Pd7Y [Fm-3m, No. 225], point defect La_Y, 1 in 4 by hybrid DFT (HSE06) → density of electronic states g(E) within roughly 0.4 eV on either side of the Fermi level 0.724 states/eV per atom
PbGa2V8Si [I4/mmm, No. 139] by MS-PBEl → density of electronic states g(E) within roughly 0.4 eV on either side of the Fermi level 0.731 states/eV per atom, mixing enthalpy with respect to P4/mmm V4GaPb and P4/mmm V4GaSi 46.04 meV/atom
Sr2Cu4GeAs3 [P-4m2], neutral Ge-on-As antisite (5-fold site), 30-atom cell by DFT (PBEsol) → density of electronic states g(E) within roughly 0.4 eV on either side of the Fermi level 0.320 states/eV per atom
Zr2GaC [R3m], Li substituting for Ga, 1 in 7 by r2SCAN+SOC → density of electronic states g(E) within roughly 0.4 eV on either side of the Fermi level 0.443 states/eV per atom
corundum-type vanadium sesquioxide [R-3c, No. 167], point defect Cl_O, 1 in 24 by DFT (PBEsol) (remark: doubtful: the cells may be in different spin or electronic states, so their differences needn't come from the stated change) → density of electronic states g(E) within roughly 0.4 eV on either side of the Fermi level 0.616 states/eV per atom, spin polarization P close to the Fermi level 24.09 %, net spin magnetic moment per cell 14.22 Bohr magnetons, maximum local spin moment 1.127 Bohr magnetons
ZnPd9Ta2 [P4/mmm, No. 123] by BEEF-vdW → density of electronic states g(E) within roughly 0.4 eV on either side of the Fermi level 0.517 states/eV per atom
MgB [R-3m, No. 166], neutral point defect B_i, 52-atom cell by DFT (LDA) → density of electronic states g(E) within roughly 0.4 eV on either side of the Fermi level 0.233 states/eV per atom
Mg2Ga [R32], neutral Mg vacancy (next to 4 Ga and 8 Mg), 24-atom cell by hybrid DFT (HSE06) → density of electronic states g(E) within roughly 0.4 eV on either side of the Fermi level 0.330 states/eV per atom